DFT results

Calculations on BaSrIr2N2 in No. 115 with r2SCAN (remark: metallic, and in good metals electrons carry most of the heat) yield a ratio of bulk to shear moduli (K/G) of 2.19, a v_l of 4.56 km/s, a transverse acoustic velocity of 2.43 km/s, a mean sound velocity v_m of 2.71 km/s, a Θ_D of 299 K and a glass limit of κ_lat of 0.72 W m-1 K-1.
Calculations on Y2FeIr2 in No. 71 with r2SCAN (remark: metallic, and in good metals electrons carry most of the heat) yield a ratio of bulk to shear moduli (K/G) of 3.25, a v_l of 4.27 km/s, a transverse acoustic velocity of 2.00 km/s, a mean sound velocity v_m of 2.25 km/s, a Θ_D of 247 K and a glass limit of κ_lat of 0.63 W m-1 K-1.
With r2SCAN, we obtain for Cu6Zn3Sn3Se4S8 in No. 8 a ratio of bulk to shear moduli (K/G) of 2.42, a v_l of 4.75 km/s, a transverse acoustic velocity of 2.45 km/s, a mean sound velocity v_m of 2.74 km/s, a Θ_D of 296 K and a glass limit of κ_lat of 0.71 W m-1 K-1.
With r2SCAN, we obtain for Ca3ScRh8 in No. 160 (remark: metallic, and in good metals electrons carry most of the heat) a ratio of bulk to shear moduli (K/G) of 2.69, a v_l of 5.29 km/s, a transverse acoustic velocity of 2.63 km/s, a mean sound velocity v_m of 2.96 km/s, a Θ_D of 341 K and a glass limit of κ_lat of 0.88 W m-1 K-1.
Calculations on Ba2Sr6RhPd in No. 225 with r2SCAN (remark: metallic, and in good metals electrons carry most of the heat) yield a ratio of bulk to shear moduli (K/G) of 1.73, a v_l of 3.00 km/s, a transverse acoustic velocity of 1.72 km/s, a mean sound velocity v_m of 1.91 km/s, a Θ_D of 159 K and a glass limit of κ_lat of 0.28 W m-1 K-1.
Calculations on La2Cu in No. 139 with r2SCAN (remark: metallic, and in good metals electrons carry most of the heat) yield a ratio of bulk to shear moduli (K/G) of 1.98, a v_l of 3.22 km/s, a transverse acoustic velocity of 1.77 km/s, a mean sound velocity v_m of 1.97 km/s, a Θ_D of 191 K and a glass limit of κ_lat of 0.40 W m-1 K-1.
With r²SCAN+U+rVV10, we obtain for nickel trifluoride in No. 12 a ratio of bulk to shear moduli (K/G) of 1.92, a v_l of 3.96 km/s, a transverse acoustic velocity of 2.19 km/s, a mean sound velocity v_m of 2.44 km/s, a Θ_D of 322 K and a glass limit of κ_lat of 0.91 W m-1 K-1.
With r2SCAN, we obtain for ScNi2Zn4 in No. 139 (remark: metallic, and in good metals electrons carry most of the heat) a ratio of bulk to shear moduli (K/G) of 2.33, a v_l of 5.24 km/s, a transverse acoustic velocity of 2.74 km/s, a mean sound velocity v_m of 3.06 km/s, a Θ_D of 382 K and a glass limit of κ_lat of 1.0 W m-1 K-1.
With r2SCAN, we obtain for La2Rh3AlSi4 in No. 115 (remark: metallic, and in good metals electrons carry most of the heat) a ratio of bulk to shear moduli (K/G) of 2.81, a v_l of 5.48 km/s, a transverse acoustic velocity of 2.69 km/s, a mean sound velocity v_m of 3.02 km/s, a Θ_D of 344 K and a glass limit of κ_lat of 0.88 W m-1 K-1.
With r²SCAN+U, we obtain for Co3O5F in No. 31 a ratio of bulk to shear moduli (K/G) of 1.79, a v_l of 7.63 km/s, a transverse acoustic velocity of 4.32 km/s, a mean sound velocity v_m of 4.80 km/s, a Θ_D of 694 K and a glass limit of κ_lat of 2.1 W m-1 K-1.
With r²SCAN+rVV10, we obtain for TaV2Te6 in No. 12 (remark: metallic, and in good metals electrons carry most of the heat) a ratio of bulk to shear moduli (K/G) of 1.62, a v_l of 2.94 km/s, a transverse acoustic velocity of 1.71 km/s, a mean sound velocity v_m of 1.90 km/s, a Θ_D of 190 K and a glass limit of κ_lat of 0.40 W m-1 K-1.
With r2SCAN, we obtain for Y4AsP2 in Cmcm (remark: metallic, and in good metals electrons carry most of the heat) a ratio of bulk to shear moduli (K/G) of 1.76, a v_l of 5.44 km/s, a transverse acoustic velocity of 3.10 km/s, a mean sound velocity v_m of 3.44 km/s, a Θ_D of 352 K and a glass limit of κ_lat of 0.76 W m-1 K-1.